{"formula": "tetragonal GaScAl₂O₆", "sg": "I4̄2m, #121", "xc": "MACE-MPA-0 (machine-learned potential)", "lowest ω_opt(Γ) (< 0 if imaginary) [cm⁻¹]": -317.8}
{"formula": "LiScMn2O4", "sg": "P4/mmm", "xc": "SevenNet-l3i5 (machine-learned potential)", "remark": "not the ground state", "lowest ω_opt(Γ) (< 0 if imaginary) [cm⁻¹]": -206.7}
{"formula": "trigonal FeNiPBr", "sg": "P3m1, #156", "xc": "MACE-MPA-0 (machine-learned potential)", "lowest ω_opt(Γ) (< 0 if imaginary) [cm⁻¹]": 45.66}
{"formula": "orthorhombic PbO (lead(II) oxide)", "sg": "Pmn2₁, #31", "case": "(010) plane strained biaxially by -1.6%", "xc": "LDA", "remark": "doubtful", "lowest ω_opt(Γ) (< 0 if imaginary) [cm⁻¹]": 54.19}
{"formula": "CsGeClI2", "sg": "Pmmm", "xc": "PBE", "lowest ω_opt(Γ) (< 0 if imaginary) [cm⁻¹]": -165.6}
{"formula": "orthorhombic TiSnO₄", "sg": "Pnc2, #30", "xc": "PBE", "lowest ω_opt(Γ) (< 0 if imaginary) [cm⁻¹]": 143.0, "mean clamped-ion dielectric constant": 5.591, "n_∞ (orientational average)": 2.365}
{"formula": "hcp Mg", "sg": "P63/mmc", "case": "-1% biaxial strain in the (0001) plane", "xc": "PET-OMAD-S (machine-learned potential)", "lowest ω_opt(Γ) (< 0 if imaginary) [cm⁻¹]": 125.9}
{"formula": "tetragonal In₂GaPSb₂", "sg": "I4̄m2, #119", "case": "under uniaxial strain of -2% in the [001] direction", "xc": "PBEsol", "lowest ω_opt(Γ) (< 0 if imaginary) [cm⁻¹]": 42.45}
{"formula": "B2 ruthenium aluminide", "sg": "Pm3̄m, #221", "case": "under uniaxial strain of +0.8% in the [001] direction", "xc": "PET-MAD-S 1.6 (machine-learned potential)", "lowest ω_opt(Γ) (< 0 if imaginary) [cm⁻¹]": 317.7}
{"formula": "Cd2GaNbO6", "sg": "P4/mmm", "xc": "SevenNet-l3i5 (machine-learned potential)", "lowest ω_opt(Γ) (< 0 if imaginary) [cm⁻¹]": -148.6}
{"formula": "tetragonal ordered Ge₀.₇₅Si₀.₂₅", "sg": "P4̄m2, #115", "case": "under uniaxial strain of +1% in the [001] direction", "xc": "PET-OMat-S (machine-learned potential)", "lowest ω_opt(Γ) (< 0 if imaginary) [cm⁻¹]": 89.34}
{"formula": "orthorhombic W₂MoSi₆", "sg": "C222, #21", "case": "(001) plane strained biaxially by +2%", "xc": "PBE", "lowest ω_opt(Γ) (< 0 if imaginary) [cm⁻¹]": 145.3}